Simulation summary

formula & system & functional & remark & O 1s binding energy shift in the initial-state approximation, relative to the O mean in the pristine film [eV] & initial-state O 1s core-level binding energy shift relative to the same atom in the defect-free structure [eV] \\
\hline
amorphous In-Ga-Zn oxide (In:Ga:Zn = 1:1:2) & O atom (bonded to 1 Ga and 3 Zn; 3.01 Å from the defect) at an O vacancy (charge +2; the missing O was bonded to 1 Ga and 3 Zn; nearest metals Zn at 2.2 Å, Zn at 2.3 Å, Zn at 2.3 Å, Ga at 2.7 Å and Zn at 3.2 Å) & r²SCAN & not checked against measurements; a learned potential made the glass; without the cell's charged background, about 0.2 eV higher per unit of positive charge; with the core hole its sign may differ & 0.93 & 0.38 \\
gallium zinc oxide (amorphous, 1 Ga per 2 Zn) & O atom (bonded to 1 Ga and 3 Zn; 3.77 Å from the defect) at an O vacancy (charge +2; the missing O was bonded to 1 Ga and 2 Zn; nearest metals Zn at 2.1 Å, Zn at 2.1 Å, Ga at 2.5 Å, Zn at 2.9 Å and Zn at 3.3 Å) & r²SCAN & not checked against measurements; a learned potential made the glass; includes a lasting rearrangement of the glass; without the cell's charged background, about 0.2 eV higher per unit of positive charge; with the core hole its sign may differ & 0.66 & 0.65 \\
indium gallium oxide (amorphous, 3 In per 1 Ga) & O atom (bonded to 4 In; 3.02 Å from the defect) at an O vacancy (charge +2; the missing O was bonded to 4 In; nearest metals In at 2.1 Å, In at 2.2 Å, In at 2.4 Å, In at 2.6 Å and In at 3.5 Å) & r²SCAN & not checked against measurements; a learned potential made the glass; the structure isn't a minimum in HSE06; without the cell's charged background, about 0.2 eV higher per unit of positive charge; with the core hole its sign may differ & 0.36 & -0.07 \\
amorphous InGaZnO₄ quenched at 3 K/ps & O atom (bonded to 1 Ga and 2 Zn; 3.06 Å from the defect) at interstitial H (charge -1; as a hydroxyl; nearest metals Ga at 2.4 Å, Ga at 2.4 Å, Zn at 2.6 Å, Ga at 3.2 Å and Ga at 3.3 Å) & r²SCAN & not checked against measurements; a learned potential made the glass; it may ionize in a larger cell; metals trap two of the electrons, and in HSE06 such forms are almost never as stable as charge +1; without the cell's charged background, about 0.2 eV higher per unit of positive charge; with the core hole its sign may differ & -0.27 & 0.02 \\
amorphous In-Ga-Zn oxide (In:Ga:Zn = 3:1:2) & O atom (bonded to 2 In, 1 Ga and 1 Zn; to 3 In and 1 Ga without the defect; 2.16 Å from the defect) at an O vacancy with one H 3.6 Å away (charge -1; as H on metal; the missing O was bonded to 3 In and 1 Ga; the metals nearest to the vacant site are Zn at 1.5 Å, Ga at 1.6 Å, In at 2.5 Å, Zn at 2.8 Å and Zn at 3.5 Å) & r²SCAN & not checked against measurements; a learned potential made the glass; it may ionize in a larger cell; metals trap two of the electrons, and in HSE06 such forms are almost never as stable as charge +1; without the cell's charged background, about 0.2 eV higher per unit of positive charge; with the core hole its sign may differ & -0.07 & 0.20 \\
amorphous In-Ga-Zn-O (In:Ga:Zn = 1:4:1) & O atom (bonded to 2 Ga and 1 Zn; 3.47 Å from the defect) at an O vacancy holding one H (charge +1; as H on metal; the missing O was bonded to 1 In, 1 Ga and 1 Zn; nearest metals Ga at 1.9 Å, In at 2.1 Å, Zn at 2.2 Å, Ga at 3.5 Å and Zn at 3.6 Å) & r²SCAN & not checked against measurements; a learned potential made the glass; without the cell's charged background, about 0.2 eV higher per unit of positive charge; with the core hole its sign may differ & 0.50 & 0.03 \\
gallium zinc oxide (amorphous, 5 Ga per 1 Zn) & O atom (neighbours Ga at 1.92 Å (which has 5 O), Ga at 1.96 Å (5 O), Zn at 1.96 Å (4 O), Zn at 2.18 Å (4 O); 2.53 Å from the defect) at interstitial H (charge -1; as H on metal; nearest metals Zn at 1.7 Å, Ga at 1.7 Å, Zn at 2.8 Å, Ga at 3.1 Å and Ga at 3.1 Å) & r²SCAN & not checked against measurements; a learned potential made the glass; usually not the lowest form at this charge; without the cell's charged background, about 0.2 eV higher per unit of positive charge; with the core hole its sign may differ & -0.68 & -0.89 \\
indium gallium oxide (amorphous, 1 In per 5 Ga) & O atom (bonded to 1 In and 2 Ga; 2.69 Å from the defect) at an O vacancy with one H 3.0 Å away (charge -1; as H on metal; the missing O was bonded to 3 Ga; the metals nearest to the vacant site are Ga at 1.4 Å, Ga at 1.7 Å, Ga at 2.2 Å, Ga at 3.5 Å and Ga at 3.5 Å) & r²SCAN & not checked against measurements; a learned potential made the glass; metals trap two of the electrons, and in HSE06 such forms are almost never as stable as charge +1; includes a lasting rearrangement of the glass; without the cell's charged background, about 0.2 eV higher per unit of positive charge; with the core hole its sign may differ & 0.18 & -0.12 \\
amorphous Ga-Zn oxide (Ga:Zn = 2:1) & O atom (bonded to 2 Ga and 1 Zn; 3.23 Å from the defect) at interstitial H (charge +1; as a hydroxyl; nearest metals Zn at 2.4 Å, Ga at 2.5 Å, Ga at 2.8 Å, Ga at 2.8 Å and Ga at 2.9 Å) & r²SCAN & not checked against measurements; a learned potential made the glass; includes a lasting rearrangement of the glass; without the cell's charged background, about 0.2 eV higher per unit of positive charge; with the core hole its sign may differ & 0.12 & 0.69 \\
gallium zinc oxide (amorphous, 1 Ga per 5 Zn) & O atom (bonded to 4 Zn; 3.04 Å from the defect) at an O vacancy (charge +2; the missing O was bonded to 4 Zn; nearest metals Zn at 2.1 Å, Zn at 2.4 Å, Zn at 2.6 Å, Zn at 3.0 Å and Ga at 3.2 Å) & r²SCAN & not checked against measurements; a learned potential made the glass; includes a lasting rearrangement of the glass; without the cell's charged background, about 0.2 eV higher per unit of positive charge; with the core hole its sign may differ & -0.23 & 0.22 \\
amorphous In-Ga-Zn-O (In:Ga:Zn = 5:1:6) & O atom (bonded to 1 In and 3 Zn; 2.74 Å from the defect) at an O vacancy with one H 3.3 Å away (charge -1; as H on metal; the missing O was bonded to 2 In and 2 Zn; the metals nearest to the vacant site are In at 1.6 Å, Zn at 1.8 Å, Zn at 2.0 Å, Zn at 2.3 Å and Zn at 3.6 Å) & r²SCAN & not checked against measurements; a learned potential made the glass; it may ionize in a larger cell; metals trap two of the electrons, and in HSE06 such forms are almost never as stable as charge +1; without the cell's charged background, about 0.2 eV higher per unit of positive charge; with the core hole its sign may differ & -0.28 & 0.17 \\
amorphous In-Ga oxide (In:Ga = 1:2) & O atom (bonded to 1 In and 2 Ga; 2.85 Å from the defect) (the higher in shift of 2 such) at an O vacancy holding two H (charge +2; as one H on metal and a hydroxyl; the missing O was bonded to 3 Ga; nearest metals Ga at 2.0 Å, Ga at 2.1 Å, Ga at 2.3 Å, Ga at 2.8 Å and Ga at 3.1 Å) & r²SCAN & not checked against measurements; a learned potential made the glass; without the cell's charged background, about 0.2 eV higher per unit of positive charge; with the core hole its sign may differ & 0.46 & 0.31 \\
amorphous In-Ga-Zn oxide (In:Ga:Zn = 3:2:1) & O atom (bonded to 2 In, 1 Ga and 1 Zn; 3.53 Å from the defect) at interstitial H (charge +1; as a hydroxyl; nearest metals Ga at 2.4 Å, In at 2.6 Å, Ga at 2.7 Å, Ga at 2.7 Å and In at 3.2 Å) & r²SCAN & not checked against measurements; a learned potential made the glass; without the cell's charged background, about 0.2 eV higher per unit of positive charge; with the core hole its sign may differ & 0.29 & 0.17 \\
Ga₂O₃ (amorphous) & O atom (bonded to 3 Ga; 2.50 Å from the defect) at interstitial H (charge -1; as a hydroxyl; nearest metals Ga at 2.4 Å, Ga at 2.4 Å, Ga at 2.5 Å, Ga at 3.0 Å and Ga at 3.2 Å) & r²SCAN & not checked against measurements; a learned potential made the glass; metals trap two of the electrons; without the cell's charged background, about 0.2 eV higher per unit of positive charge; with the core hole its sign may differ & 0.53 & 0.06 \\
indium zinc oxide (amorphous, 1 In per 2 Zn) & O atom (bonded to 4 Zn; 3.55 Å from the defect) at interstitial H (charge -1; as a hydroxyl; nearest metals Zn at 2.5 Å, Zn at 2.7 Å, In at 2.8 Å, Zn at 2.8 Å and In at 3.1 Å) & r²SCAN & not checked against measurements; a learned potential made the glass; it may ionize in a larger cell; metals trap two of the electrons, and in HSE06 such forms are almost never as stable as charge +1; includes a lasting rearrangement of the glass; without the cell's charged background, about 0.2 eV higher per unit of positive charge; with the core hole its sign may differ & -0.14 & 0.04 \\
amorphous In-Ga-Zn oxide (In:Ga:Zn = 10:1:1) & O atom (bonded to 2 In and 1 Ga; 2.89 Å from the defect) at an O vacancy with one H 2.6 Å away (charge -1; as H on metal; the missing O was bonded to 3 In; the metals nearest to the vacant site are In at 1.9 Å, In at 2.2 Å, In at 2.3 Å, In at 2.9 Å and Zn at 3.2 Å) & r²SCAN & not checked against measurements; a learned potential made the glass; it may ionize in a larger cell; metals trap two of the electrons, and in HSE06 such forms are almost never as stable as charge +1; without the cell's charged background, about 0.2 eV higher per unit of positive charge; with the core hole its sign may differ & -0.06 & -0.23 \\
indium gallium oxide (amorphous, 1 In per 1 Ga) & O atom (bonded to 2 In and 1 Ga; 3.27 Å from the defect) at an O vacancy (charge 0; the missing O was bonded to 1 In and 2 Ga; nearest metals In at 1.5 Å, Ga at 1.8 Å, Ga at 2.5 Å, Ga at 3.0 Å and Ga at 3.6 Å) & r²SCAN & not checked against measurements; a learned potential made the glass; with the core hole its sign may differ & -0.13 & 0.08 \\
amorphous In-Zn oxide (In:Zn = 2:1) & O atom (bonded to 3 In; to 3 In and 1 Zn without the defect; 3.60 Å from the defect) at two interstitial H from a split H2 (charge 0; as one H on metal and a hydroxyl; the metals nearest to either H are Zn at 1.6 Å, Zn at 1.7 Å, In at 2.6 Å, Zn at 2.6 Å and In at 2.6 Å) & r²SCAN & not checked against measurements; a learned potential made the glass; with the core hole its sign may differ & 0.15 & -0.34 \\
indium zinc oxide (amorphous, 5 In per 1 Zn) & O atom (bonded to 4 In; 3.60 Å from the defect) at an O vacancy (charge +2; the missing O was bonded to 2 In and 1 Zn; nearest metals Zn at 2.3 Å, In at 2.5 Å, In at 2.9 Å, Zn at 3.2 Å and In at 3.2 Å) & r²SCAN & not checked against measurements; a learned potential made the glass; without the cell's charged background, about 0.2 eV higher per unit of positive charge; with the core hole its sign may differ & 0.23 & -0.07 \\
amorphous In-Ga-Zn-O (In:Ga:Zn = 2:3:1) & O atom (bonded to 2 In and 1 Zn; 3.47 Å from the defect) at interstitial H (charge +1; as a hydroxyl; nearest metals Zn at 2.3 Å, Ga at 2.6 Å, In at 2.6 Å, In at 2.7 Å and Ga at 2.9 Å) & r²SCAN & not checked against measurements; a learned potential made the glass; without the cell's charged background, about 0.2 eV higher per unit of positive charge; with the core hole its sign may differ & -0.04 & 0.25 \\
amorphous In-Ga-Zn oxide (In:Ga:Zn = 1:3:6) & O atom (bonded to 1 In, 1 Ga and 2 Zn; 3.13 Å from the defect) at an O vacancy holding two H (charge 0; as two H on metals; the missing O was bonded to 1 Ga and 3 Zn; nearest metals Ga at 1.6 Å, Zn at 2.1 Å, Zn at 2.2 Å, Zn at 2.7 Å and Zn at 3.4 Å) & r²SCAN & not checked against measurements; a learned potential made the glass; with the core hole its sign may differ & -0.24 & -0.23 \\
indium gallium oxide (amorphous, 2 In per 1 Ga) & O atom (bonded to 4 In; 3.15 Å from the defect) at interstitial H (charge -1; as a hydroxyl; nearest metals Ga at 2.3 Å, In at 2.4 Å, In at 2.5 Å, In at 2.7 Å and In at 2.8 Å) & r²SCAN & not checked against measurements; a learned potential made the glass; it may ionize in a larger cell; metals trap two of the electrons, and in HSE06 such forms are almost never as stable as charge +1; without the cell's charged background, about 0.2 eV higher per unit of positive charge; with the core hole its sign may differ & -0.22 & -0.12 \\
indium zinc oxide (amorphous, 1 In per 3 Zn) & O atom (bonded to 4 Zn; 3.08 Å from the defect) at an O vacancy with one H 2.2 Å away (charge -1; as H on metal; the missing O was bonded to 1 In and 3 Zn; the metals nearest to the vacant site are Zn at 1.6 Å, In at 1.9 Å, Zn at 2.1 Å, Zn at 2.2 Å and Zn at 3.2 Å) & r²SCAN & not checked against measurements; a learned potential made the glass; the structure isn't a minimum in HSE06; it may ionize in a larger cell; metals trap two of the electrons, and in HSE06 such forms are almost never as stable as charge +1; without the cell's charged background, about 0.2 eV higher per unit of positive charge; with the core hole its sign may differ & -0.22 & -0.15 \\
amorphous In-Ga-Zn-O (In:Ga:Zn = 4:1:1) & O atom (bonded to 2 In, 1 Ga and 1 Zn; 3.25 Å from the defect) at interstitial H (charge +1; as a hydroxyl; nearest metals In at 2.7 Å, Zn at 2.7 Å, Zn at 2.8 Å, In at 2.8 Å and In at 2.9 Å) & r²SCAN & not checked against measurements; a learned potential made the glass; without the cell's charged background, about 0.2 eV higher per unit of positive charge; with the core hole its sign may differ & 0.30 & 0.15 \\